Simulation summary

Calculations on S on O's site next to Zr on Hf's site in monoclinic HfO2 in P21/c (charge -1, spin 1/2, on the O site with 3 Hf at a mean 2.08 Å, about C1 symmetry, nucleus: Hf with 7 O at 2.05 to 2.25 Å, 3.49 Å from the atom with the most spin) with PBEsol on HSE06 geometries (remark: hardly checked against measurements for such a metal; the isotropic part lacks core polarization) yield an isotropic hyperfine coupling constant of ¹⁷⁷Hf of 4.96 MHz and a ¹⁷⁷Hf anisotropic hyperfine parameter b (A∥ = a + 2b) of -0.42 MHz.